When ZrZn2In in P4/mmm is calculated with r²SCAN, the elastic shear modulus is 65 GPa and the elastic modulus (E) is 161 GPa. When monoclinic N3Sc2Ti2 in C2/m is calculated with r2SCAN, at 300 K with vibrations, the r2SCAN volume at room temperature including vibrational effects is 12.11 Å³ per atom.